## orthorhombic MgCoNi (Amm2)
r2SCAN results
energy of formation: -0.07 eV/atom